| Crystal | Space group | Method | Remark | Highest Γ-point phonon frequency [cm^-1] |
|---|---|---|---|---|
| Al₅N₄Sb | R3m | DFT-r2SCAN | without LO-TO splitting | 842 |